Within HSE06, an O vacancy with 2 Al in place of 2 Hf beside it near the interface of monoclinic HfO2(001) on amorphous SiO2 (m-HfO2 side of interface 1, defect-interface separation 0.7 Å) (remark: one site in one model; this method missed its lab check) is found to have an isotropic 27Al hyperfine parameter at the most spin-polarized atom in charge state -1 of 551.4 MHz.